* rhombohedral KBr₃ (space group R3̄m, #166), neutral V_Br defect (4-fold site), 32-atom supercell: r²SCAN+D4 net spin moment of the cell 1 μB, largest spin moment on one atom 0.427 μB
* trigonal Y₃RhIn₂Al₃ (space group P31m, #157): LDA density of states within about 0.4 eV of the Fermi level 0.451 states/eV per atom
* Ca4Zr3TaN8 (space group R-3m), O substituting for N (next to 3 Ca and 3 Zr), 1 in 16: r²SCAN+D3(BJ) substitution energy -2.6 eV
* orthorhombic Mg₁₄GaSn (space group Amm2, #38), neutral Hᵢ defect, 32-atom supercell: EV93 density of states within about 0.4 eV of the Fermi level 0.384 states/eV per atom
* Ca2Rh3Ni (space group R-3m), Pt substituting for Ni, 1 in 4: PBEsol density of states within about 0.4 eV of the Fermi level 0.935 states/eV per atom
* trigonal BaCa₂MgSi₂O₈ (space group P3̄, #147), Ag_Ca defect, sublattice concentration 1/6: PBEsol+SOC net spin moment of the cell 0.936 μB, largest spin moment on one atom 0.339 μB, largest orbital moment on one atom, in size 0.017 μB
* SrSn2 (space group P-3m1), Ga substituting for Sn, 1 in 18: r²SCAN+rVV10 substitution energy -0.1 eV
* trigonal RbGaSbH (space group P3m1, #156), (112̄0) surface plane, 8.7 Å thick: HISS calculated smallest direct gap 2.383 eV
* cubic IrSn₂ (space group Fm3̄m, #225), (311) surface plane, 9.6 Å thick: r²SCAN+SOC density of states within about 0.2 eV of the Fermi level 0.559 states/eV per atom
* Cd2Zn4S3Te3 (space group P3m1), In substituting for Cd (next to 3 S and 1 Te), 1 in 8: r2SCAN (remark: doubtful) calculated widest gap near the Fermi level 0.201 eV
* BaYbLuNiO5 (space group Imm2): v2-sregTM (remark: 4f moments left out) net moment 0.2 μB per atom
* trigonal RuCoCu₂Al₆ (space group P3m1, #156), neutral Al_Ru defect, 40-atom supercell: AM05 density of states within about 0.4 eV of the Fermi level 0.293 states/eV per atom
* Hf2VS4Se2 (space group P-3m1): LDA density of states within about 0.4 eV of the Fermi level 0.308 states/eV per atom, spin polarisation near the Fermi level 61.24 %, largest spin moment on one atom 1.154 μB
* orthorhombic V₄Cr₃Ru (space group Pmmm, #47), neutral v_V defect (next to 6 Cr, 2 Ru and 6 V), 32-atom supercell: r2SCAN density of states within about 0.4 eV of the Fermi level 0.791 states/eV per atom
* BaCa3Se4 (space group Imma): PBEsol+D3(BJ) calculated band gap 1.9 eV
* rhombohedral BaPdAgZn (space group R3m, #160): r2SCAN energy of formation -0.4 eV per atom